| Formula | Space group | System | Method | Remark | Result |
|---|---|---|---|---|---|
| SrAu2Sn2 | P4/nmm | r2SCAN structure | r²SCAN with spin–orbit coupling + Boltzmann transport with a constant relaxation time | the same calculation in r2SCAN missed its lab check on Hall coefficients for a constant mean free path | ordinary weak-field Hall coefficient at 295 K (negative if electron-like) (field along a) 4.87 ×10⁻¹⁰ m³/C; ordinary weak-field Hall coefficient at 295 K (negative if electron-like) (field along c) -1.92 ×10⁻¹⁰ m³/C; ordinary weak-field Hall coefficient at 295 K (negative if electron-like) (averaged over directions) 2.60 ×10⁻¹⁰ m³/C |
| L12 MgAg3 | Pm-3m, #221 | - | r²SCAN + Boltzmann transport with electron-phonon scattering | this method missed its lab check on Hall coefficients for a constant mean free path | ordinary weak-field Hall coefficient at 295 K (negative if electron-like) -0.520 ×10⁻¹⁰ m³/C; phonon-limited Hall mobility at 295 K 17 cm²/(V s) |
| SrMg | Pm-3m, #221 | relaxed using the r2SCAN functional | PBEsol + Boltzmann transport with a constant relaxation time | the same calculation in r2SCAN missed its lab check on Hall coefficients for a constant mean free path | ordinary weak-field Hall coefficient at 295 K (negative if electron-like) 2.30 ×10⁻¹⁰ m³/C |
| La7Pt3 | P6_3mc, #186 | relaxed using the r2SCAN functional | r²SCAN + Boltzmann transport with a constant mean free path | this method missed its lab check; the mean Hall coefficient's sign depends on the scattering that is assumed; the bands' parts of the mean Hall coefficient nearly cancel, so unequal scattering could change even its sign | ordinary weak-field Hall coefficient at 295 K (negative if electron-like) (field along a) 4.54 ×10⁻¹⁰ m³/C; ordinary weak-field Hall coefficient at 295 K (negative if electron-like) (field along c) -10.8 ×10⁻¹⁰ m³/C; ordinary weak-field Hall coefficient at 295 K (negative if electron-like) (averaged over directions) -0.576 ×10⁻¹⁰ m³/C |
| MoAl12 | Im-3 | r2SCAN structure | HSE06 + Boltzmann transport with a constant relaxation time | the same calculation in r2SCAN missed its lab check on Hall coefficients for a constant mean free path | ordinary weak-field Hall coefficient at 295 K (negative if electron-like) -5.16 ×10⁻¹⁰ m³/C |
| Li2IrIn | F-43m, #216 | relaxed using the r2SCAN functional | PBEsol + Boltzmann transport with a constant relaxation time | the same calculation in r2SCAN missed its lab check on Hall coefficients for a constant mean free path; the mean Hall coefficient's sign depends on the scattering that is assumed | ordinary weak-field Hall coefficient at 295 K (negative if electron-like) 0.446 ×10⁻¹⁰ m³/C |
| YPdGa | Pnma, #62 | r²SCAN geometry, b < a < c setting | HSE06 + Boltzmann transport with a constant relaxation time | the same calculation in r2SCAN missed its lab check on Hall coefficients for a constant mean free path | ordinary weak-field Hall coefficient at 295 K (negative if electron-like) (field along a) -0.456 ×10⁻¹⁰ m³/C; ordinary weak-field Hall coefficient at 295 K (negative if electron-like) (field along b) -3.40 ×10⁻¹⁰ m³/C; ordinary weak-field Hall coefficient at 295 K (negative if electron-like) (field along c) -0.550 ×10⁻¹⁰ m³/C; ordinary weak-field Hall coefficient at 295 K (negative if electron-like) (averaged over directions) -1.47 ×10⁻¹⁰ m³/C |
| primitive tetragonal YRh4B4 | - | relaxed using the r2SCAN functional | LAK + Boltzmann transport with a constant mean free path | the same calculation in r2SCAN missed its lab check | ordinary weak-field Hall coefficient at 295 K (negative if electron-like) (field along a) -0.696 ×10⁻¹⁰ m³/C; ordinary weak-field Hall coefficient at 295 K (negative if electron-like) (field along c) -3.41 ×10⁻¹⁰ m³/C; ordinary weak-field Hall coefficient at 295 K (negative if electron-like) (averaged over directions) -1.60 ×10⁻¹⁰ m³/C |